As2 Ge1 Zr3 (space group Immm) by r²SCAN → shear modulus 69.4 GPa, Young's modulus 175 GPa, Poisson ratio 0.26, density 6.74 g/cm³, hydrostatic bulk modulus 123 GPa, universal anisotropy index 1.5